Computed values

crystal, case, functional, remark, adsorption energy (negative if bound) [eV]
ZrCl4 on fluorinated MgO(111) carrying 13.1 bridge-bonded F per nm², "coverage 1.09 per nm², intact", r2SCAN+rVV10, not checked against measurements, -0.38